Calculated properties

fluorinated (-111) surface of monoclinic HfO2 with 18.3 fluorine atoms per square nanometer, recoil ejection of HfF from the surface, HfF launched outward along the surface normal with 13.84 eV, all its atoms at one velocity, 3 Hf-O and 4 Hf-F surface bonds, Hf 1.78 Å below the highest atom, 1.31 nm² cell at 0 K, single run, the outgoing fragment being the kicked atoms with any ligands still hanging on, minus any that broke away; r2SCAN molecular dynamics; fragment rise at 139.85 fs 3.53 Å; fragment rise at 166.85 fs 4.00 Å; fragment rise at 196.85 fs 4.51 Å; fragment rise at 229.85 fs 5.04 Å